First-principles data

Calculations on a Wᵢ center in monoclinic hafnium dioxide (charge +1, spin 1/2, about C1 symmetry, nucleus: Hf with 7 O at 2.04 to 2.26 Å, 4.94 Å from the atom with the most spin) with DD-PBE0 on HSE06 geometries (remark: hardly checked against measurements for such a metal; the isotropic part lacks core polarization) yield a Hf-177 isotropic HFCC of 18.6 MHz and a ¹⁷⁷Hf dipolar HFC A_dip (A∥ = A_iso + 2A_dip) of 1.03 MHz.